First-principles data

When neutral V_Fe (next to 3 Fe, 8 Ni and 1 Pd) in Fe-Pd-Ni compound Fe4PdNi5 (Pmmm, no. 47) (40-atom host supercell, chemical potentials taken from the elemental phases) is calculated with GGA-PBEsol, the formation energy is 2.0 eV.
When MgPt2Si2 (C2/m) is calculated with GGA-PBEsol, the density of states within about 0.2 eV of the Fermi level is 0.275 states/eV per atom.
When the (1 0 0) ordered Hg0.4Zn0.6Se surface (Imm2, no. 44) (thickness t = 4.1 Å) is calculated with HSE, the surface energy is 0.2 J/m².
When neutral V_Ga (5-fold site) in Ba-Au-Ga compound BaAu2Ga2 (P4/nmm, no. 129) (simulation box of 40 atoms) is calculated with r²SCAN, the density of states within about 0.4 eV of the Fermi level is 0.487 states/eV per atom.